First-principles data

compound & symmetry & functional & result \\
\hline
Hf$_{2}$Ni$_{2}$Ga & Cmmm, orthorhombic & r²SCAN & ω$_{p}$ 4.66 eV; square root of the mean-square Fermi velocity 4.71 ×10⁵ m/s; λ × ρ$_{0}$ 11.3 ×10⁻¹⁶ Ω m²; min. plasma freq. 3.22 eV; ħω_p (max) 5.93 eV; ρλ product along the best axis 7.37 ×10⁻¹⁶ Ω m² \\
SrZnIn & P63/mmc & r²SCAN & magnitude of e²qQ/h at the Zn site 23.2 MHz; highest pure quadrupole resonance frequency of zinc 6.96 MHz; V$_{zz}$ at the In nucleus 18.4 ×10²¹ V/m²; EFG asymmetry parameter η at the In site 0.00; magnitude of e²qQ/h at the In site 343 MHz; highest pure quadrupole resonance frequency of indium 57.1 MHz \\
HfTi$_{4}$Ta & C2/m, monoclinic & r²SCAN & (ρλ)_max (worst transport axis) 20.3 ×10⁻¹⁶ Ω m² \\
CaNi$_{2}$RhB & P4/mmm, tetragonal & r²SCAN & E$_{f}$ -0.35 eV/atom \\
CsMnCl3 & R-3m & r²SCAN+U+rVV10 & average volume of cesium atoms by Bader partitioning 36.4 Å3; average volume of manganese atoms by Bader partitioning 11.0 Å3; average volume of chlorine atoms by Bader partitioning 30.0 Å3 \\
manganese hexafluorotitanate (MnTiF$_{6}$) & R-3, rhombohedral & r²SCAN+U & bulk modulus B 14 GPa \\
BaAu2GaGe & P4/nmm & r²SCAN & wavelength of the reflectance dip 600 nm; R$_{min}$ at the reflectivity dip 59 % \\
Y2ScRu & Imm2 & r²SCAN & atomic volume 24.2 Å3/atom \\
Ni3Ge & I4/mmm & r²SCAN & average QTAIM charge of Ni -0.05 e; average QTAIM charge of Ge 0.16 e \\
C$_{6}$H$_{6}$CdN$_{10}$O$_{2}$S & P-1, triclinic & r²SCAN+rVV10 & bulk modulus B 16 GPa \\
Cd$_{2}$GeSe$_{4}$ & I-42m, tetragonal & r²SCAN+rVV10 & nearest-neighbour Ge–Se distance 2.36 Å; nearest-neighbour Cd–Se distance 2.64 Å \\
MgNi3Sn3 & R-3 & r²SCAN & average QTAIM charge of Mg 1.58 e; average QTAIM charge of Ni -0.68 e; average QTAIM charge of Sn 0.15 e \\